First-principles data

crystal; space group; functional; result; experiment
W9H11; R-3m, #166; r²SCAN; E_f 0.2 eV atom⁻¹; -
La3AuSb2Te3; Pmmn, #59; r²SCAN; magnetization M 0.0 μ_B/atom; -
Rb2TiH6; Fm-3m; HSE06; calculated energy band gap 3.6 eV; -
MgMoO4; C2/m, #12; PBE; magnetization M 0.0 μ_B/atom; -
Tl6PbI10; P-31c, #163; r2SCAN+rVV10; "crystallographic density Dx 7.00 g/cm³; cohesive energy of the solid 2.54 eV atom⁻¹"; Tl6PbI10 (P-62c): density = 6.87 g/cm³
MnBr2; C2/m, #12; r2SCAN+rVV10; volume per atom 26 Å^3/atom; -
NaMnF5; Immm; HSE06; volume per atom 14 Å^3/atom; -
KNaBr2; R-3m, #166; r2SCAN+rVV10; volume per atom 30 Å^3/atom; -